Simulation summary

formula & space group & method & calculated band gap [eV] \\
\hline
LaNiGa$_{2}$ & Cmmm, no. 65 & DFT-r2SCAN & 0.00 \\
Ti$_{2}$SiO$_{6}$ & C2, no. 5 & GW (G0W0 from PBE) & 6.34 \\
ordered Ge$_{1.5}$Si$_{1.5}$N$_{4}$ & Imm2, no. 44 & HSE06@PBE & 3.27 \\
ordered Hf$_{0.25}$Zr$_{0.75}$Se$_{2}$ & Pmm2, no. 25 & HSE06@PBE & 1.29 \\